First-principles data

Task: estimate the DFT (r2SCAN) result for SrLaZn4 in Imm2, orthorhombic.
Answer: bare plasma frequency ω_pl 3.29 eV, √⟨v_F²⟩ 3.33 ×10⁵ m/s, electrical resistivity times electron MFP 18.2 ×10⁻¹⁶ Ω m², minimum plasma frequency 2.98 eV, maximum plasma frequency 3.62 eV and ρ_0λ along the best axis 16.4 ×10⁻¹⁶ Ω m²

Q: What does DFT (r2SCAN) give for Pt2Cu5Au2 in C2/m?
A: The Pt-5d N(E_F) per eV per Pt atom is 0.33, the Cu-3d N(E_F) per eV per Cu atom is 0.11 and the Au-5d N(E_F) per eV per Au atom is 0.087.

Task: estimate the r2SCAN+U result for NiV2O6 in Amm2.
Answer: DOS effective mass m_d* of the conduction band 3.8 m0, N_c at 300 K 1.8e+20 cm^-3, energy separation to the next conduction band of the same spin 0.32 eV, hole effective mass 7.8 m0, hole DOS mass m_dh 9.5 m0 and effective density of states in the valence band at 300 K 7.3e+20 cm^-3

Q: What does DFT (r2SCAN) give for CaLa3VO8 in Cmcm, orthorhombic?
A: The m_e* along a is 2.6 m0 and the electron mass parallel to the c-axis is 6.3 m0.

Q: What does DFT (r2SCAN) give for Cr2MnFe in Pmmm?
A: The V_zz(Mn) is -1.89 ×10²¹ V/m², the EFG asymmetry (Mn) is 0.34, the absolute value of eQV_zz/h at the manganese nucleus is 15.1 MHz, the highest-frequency Mn NQR line is 4.42 MHz, the V_zz(Fe) is -2.56 ×10²¹ V/m² and the EFG asymmetry (Fe) is 0.29.

Q: What does r2SCAN+rVV10 give for RbK2Ag3Bi2 in R-3m, rhombohedral?
A: The splitting of the top two valence bands is 0.00 eV.

Q: What does DFT (r2SCAN) give for CaLaZn4 in Immm, orthorhombic?
A: The CIELAB lightness L* is 83, the redness (a*) is 3, the CIELAB b* is 4 and the chroma (C*_ab) is 5.

Q: What does r2SCAN+rVV10 give for CsUTe2F in P2_1/m, monoclinic?
A: The atomic volume is 36.5 Å3/atom.

Task: estimate the DFT (r2SCAN) result for VFePt6 in P4/mmm.
Answer: ħω_p (intraband, unscreened) 4.07 eV, minimum unscreened plasma energy over polarizations 3.19 eV, plasmonic figure of merit −ε′/ε″ at 633 nm 0.32, solar absorptivity of the opaque material 33 %, daylight transmission at 10 nm thickness 12 % and width of the energy range where the principal components of Re ε differ in sign 0.00 eV

Task: estimate the r2SCAN+rVV10 result for RbCrTe2 in R3m, rhombohedral.
Answer: energy above the convex hull 0.0 meV/atom, cohesive energy 3.19 eV atom⁻¹, volumetric mass density 5.34 g cm⁻³ and E_form (SOC) -0.787 eV atom⁻¹

Task: estimate the DFT (r2SCAN) result for La2NiGa in P21/m.
Answer: G 17.3 GPa, Young modulus 47.3 GPa, negative ratio of transverse to axial strain 0.36, volumetric mass density 6.74 g cm⁻³, bulk modulus of elasticity 56.6 GPa and universal anisotropy factor A_U 0.98

Q: What does r2SCAN+rVV10 give for ScAlTe3 in Ama2, orthorhombic?
A: The pressure derivative of the band gap is -63.2 meV/GPa, the calculated bandgap volume deformation potential α_V is 1.06 eV, the calculated derivative of the smallest direct gap with respect to ln V is 1.04 eV and the bulk modulus of elasticity is 16.7 GPa.